First-principles data

* Cd-substituted wurtzite ZnS (4.17% cation-site substitution), no applied stress, one SQS realization with cell contents Zn46Cd2S48: DFT-LDA (remark: not checked against measurements) static dielectric constant in the c-plane, strain-clamped 8.54, static dielectric constant along c at fixed strain 9.04, high-frequency dielectric constant perpendicular to the c axis 6.09, extraordinary component of the high-frequency dielectric tensor, E ∥ c 6.23
* Fe-substituted wurtzite AlN (8.33% cation-site substitution), no applied stress, one SQS realization with cell contents Al44Fe4N48: r²SCAN static dielectric constant in the c-plane, strain-clamped 8.28, static dielectric constant along c at fixed strain 9.80